Simulation summary

aqueous [Hf(H3SiO4)2(OH)4]²⁻, octahedral, singlet, ligand bound by 2 O, protonated at O ×6; ligand, in any protonation state: silicate
functional: ωB97M-V/SMD//B3LYP-D4 with no outer waters
minimum ligand O–Hf bond order (Wiberg): 0.52
maximum Wiberg bond index between Hf and ligand O: 0.59
WBI_min(Hf–OH): 0.47
max. WBI(Hf–OH): 0.74